compound  symmetry  case  functional  remark  diffusion activation energy at constant vacancy concentration [eV]
RuSi (ruthenium monosilicide)  Pm-3m, no. 221  vacancy-mediated migration of Ta, on Si's site, paired with a vacancy of Si  optB86b-vdW on r²SCAN geometries  the same calculation in r2SCAN missed its lab check; may not be converged with the cell's size  3.86
Pd2Si  P-62m  Ca migration by the vacancy mechanism, on Pd's site, paired with a vacancy of Pd  PBEsol on r²SCAN geometries  the same calculation in r2SCAN missed its lab check  1.12
TaB2 (tantalum diboride)  P6/mmm, no. 191  vacancy-mediated migration of Cr, on Ta's site, paired with a vacancy of Ta  PBEsol on r²SCAN geometries  the same calculation in r2SCAN missed its lab check  5.43
W2C (tungsten hemicarbide)  P-31m, no. 162  vacancy-mediated migration of Ge, on W's site, paired with a vacancy of W  optB86b-vdW on r²SCAN geometries  the same calculation in r2SCAN missed its lab check  1.81
NbN (niobium(III) nitride)  P-6m2, no. 187  vacancy-mediated migration of Sb, on Nb's site, paired with a vacancy of Nb  r2SCAN  this method missed its lab check  2.74
Ti2CN  I41/amd, no. 141  vacancy-mediated vanadium diffusion on the Ti sublattice, an ordered alloy  RPBE on r²SCAN geometries  the same calculation in r2SCAN missed its lab check  3.80
WC (tungsten monocarbide)  P-6m2, no. 187  vacancy-mediated migration of Be, on C's site, paired with a vacancy of C  RPBE on r²SCAN geometries  the same calculation in r2SCAN missed its lab check  2.59
Ta2C (ditantalum carbide)  P-3m1, no. 164  vacancy-mediated migration of Cr, on Ta's site, paired with a vacancy of Ta  RPBE on r²SCAN geometries  the same calculation in r2SCAN missed its lab check  2.77
NbSi2 (niobium disilicide)  P6222, no. 180  vacancy-mediated migration of Hf, on Nb's site, paired with a vacancy of Nb  RPBE on r²SCAN geometries  the same calculation in r2SCAN missed its lab check; an upper bound  4.56
Nb2N (niobium subnitride)  P-31m, no. 162  vacancy-mediated migration of Os, on Nb's site, paired with a vacancy of Nb  optB86b-vdW on r²SCAN geometries  the same calculation in r2SCAN missed its lab check  2.59
ScAl  Pm-3m, no. 221  vacancy-mediated migration of W, on Al's site, paired with a vacancy of Al  r2SCAN  this method missed its lab check; the whole cell distorts, so it may depend on the cell's size; an upper bound  3.10
VN (vanadium(III) nitride)  P-6m2, no. 187  vacancy-mediated migration of In, on V's site, paired with a vacancy of V  PBEsol on r²SCAN geometries  the same calculation in r2SCAN missed its lab check; a structure wasn't relaxed in its final electronic state  2.05
TiSi2  Cmcm  Ru migration by the vacancy mechanism, on Ti's site, paired with a vacancy of Ti, axes a < c < b  RPBE on r²SCAN geometries  the same calculation in r2SCAN missed its lab check; an upper bound  3.91
MoP (molybdenum monophosphide)  P-6m2, no. 187  vacancy-mediated migration of Os, on Mo's site, paired with a vacancy of Mo  RPBE on r²SCAN geometries  the same calculation in r2SCAN missed its lab check; a structure wasn't relaxed in its final electronic state  3.58
V2N (divanadium nitride)  P-31m, no. 162  vacancy-mediated migration of Au, on V's site, paired with a vacancy of V  r2SCAN  this method missed its lab check  2.05
Mo3Si (trimolybdenum silicide)  Pm-3n, no. 223  vacancy-mediated migration of Zn, on Mo's site, paired with a vacancy of Mo  RPBE on r²SCAN geometries  the same calculation in r2SCAN missed its lab check; an upper bound  1.70
TaN  P-6m2  Ga migration by the vacancy mechanism, on N's site, paired with a vacancy of N  r2SCAN  this method missed its lab check; may not be converged with the cell's size  3.39
IrAl  Pm-3m, no. 221  vacancy-mediated migration of Li, on Ir's site, paired with a vacancy of Ir  optB86b-vdW on r²SCAN geometries  the same calculation in r2SCAN missed its lab check; may not be converged with the cell's size; an upper bound  4.47
RuTi  Pm-3m, no. 221  vacancy-mediated migration of Ta, on Ti's site, paired with a vacancy of Ti  optB86b-vdW on r²SCAN geometries  the same calculation in r2SCAN missed its lab check  3.15
ZrC (zirconium(IV) carbide)  Fm-3m, no. 225  vacancy-mediated migration of Rh, on Zr's site, paired with a vacancy of Zr  optB86b-vdW on r²SCAN geometries  the same calculation in r2SCAN missed its lab check; a lower path may be missing  3.43